Calculated properties

HSE06 predicts that Ta2WNbC2 [Pm] (remark: doubtful: it includes the strain energy of another functional's geometry) has a ΔH_f of -0.58 eV atom⁻¹.
MS-B86bl gives In2GaN2As [P3m1] a mean atomic volume of 18.1 Å^3/atom.
r2SCAN gives ordered In0.6Al0.4P [#44] a softest optical mode frequency at q = 0 (negative if unstable) of 62.06 cm⁻¹, a direction-averaged lattice contribution to the thermal conductivity at room temperature of 27.09 W/(m·K) and an isotropic average of the lattice thermal conductivity tensor at room temperature in the absence of isotopic disorder of 27.16 W/(m·K).
PBEsol gives Pb2AlNbO6 [#25] a ΔH_f of -2.25 eV atom⁻¹.
r²SCAN0+SOC predicts that NaHg2GaS4 [#121] has a calculated direct band gap of 2.641 eV.
PET-OMAD-S (machine-learned potential) gives Nb2CrRu [#225] a G_VRH of 79.34 GPa, a Hill-averaged Young's modulus of 212.3 GPa, an elastic stiffness coefficient c11 of 378.7 GPa, an elastic stiffness coefficient c12 of 138.2 GPa, an elastic stiffness coefficient c44 of 59.69 GPa and a Poisson's ratio (Voigt–Reuss–Hill average) of 0.338.
HSE06 predicts that HfTi2Mg [#123] has a calculated energy band gap of 0.00 eV.
PBEsol gives ScPtPdIn [#216] a softest optical mode frequency at q = 0 (negative if unstable) of 84.42 cm⁻¹.
PBEsol gives BaSr3S4 [Cmmm] a m_h* (harmonic average over directions) of 0.515 m0, a G_VRH of 31.73 GPa, a Hill-averaged Young's modulus of 78.89 GPa, a Poisson's ratio (Voigt–Reuss–Hill average) of 0.243, a longitudinal acoustic velocity (polycrystalline average) of 4.877 km s⁻¹ and a polycrystalline transverse sound velocity of 2.840 km s⁻¹.
r2SCAN gives Ni2B [#140] (+2% equibiaxial strain in (001), other strain components zero) an average distance from each atom to its closest neighbor of 2.132 Å, a distance from boron to the closest atom in its first coordination shell of 2.107 Å and a maximum first-shell B–neighbour separation r_max of 2.145 Å.
PBEsol gives HgZn7S6Se2 [#156] a Θ_D (elastic) of 292.6 K.
PBEsol predicts that Cu2ZnGeSeS3 [#8] has a K_0 of 81 GPa.